Simulation summary

r2SCAN+rVV10 gives Cs3CdBrCl4 [I4/mcm] a ρ_calc of 3.80 g/cm3 and an E_coh per atom of 3.15 eV per atom. r²SCAN predicts that Sc3Pd3BeSi2 [P-62m] has a shear modulus of 65 GPa and an elastic modulus (E) of 168 GPa.